Calculated properties

crystal; symmetry; system; functional; remark; total magnetic moment per atom [μB per atom]
MnSeTe; #156; -; HSE06; -; 1.02
Mn5Te4; I4/m; spins alternating (001) planes; PBEsol; -; 0.00
Fe13Ni; Amm2; -1.5% biaxial strain in the (100) plane; r2SCAN; doubtful: it relaxed to a cell whose proportions differ from the given one's by over 8%; 2.62
PdFe3Ir3; #63; at 3 gigapascals; r2SCAN; -; 0.00
NiPt2Rh3; #156; -; LDA; not the ground state; 0.27
HfMnF6; #225; magnetic configuration: parallel; r2SCAN0; -; 0.62
VS3; #2; +4.5% [100]/[010] shear strain; HSE06+D3(BJ); -; 0.00
MgFe2MnN; #123; -; r2SCAN; doubtful: it relaxed to a cell whose proportions differ from the given one's by over 8%; 1.63
Bi2Cr2Ra; #139; at 2 gigapascals; TM; -; 0.00
Cu3Pt2Ni; #47; -; PBEsol+SOC; -; 0.15
PdMnP; #59; ↑↓↑↓ spin order; r2SCAN; -; 0.00
NiPdCo4; #187; -; MS-B86bl; -; 1.38